crystal  space group  functional  average Bader volume of Zn [Å3]  average Bader volume of C [Å3]  average Bader volume of O [Å3]  average Bader volume of N [Å3]  average Bader volume of H [Å3]
C18H24N10O12Zn  P-1  r²SCAN+rVV10  8.8  8.7  16.2  12.9  3.4